Computed values

## ErPt₄In in F-43m, no. 216
r2SCAN results
shear modulus: 60 GPa
Young's modulus: 163 GPa

## Tm3Bi13O24 in P1
r2SCAN results
shear modulus: 32 GPa
Young's modulus: 79 GPa

## SrSn2Se5 in Pbam
r2SCAN+rVV10 results
shear modulus: 10 GPa
Young's modulus: 28 GPa

## Cu3NiTe4 in I-42m
r2SCAN+rVV10 results
shear modulus: 9 GPa
Young's modulus: 25 GPa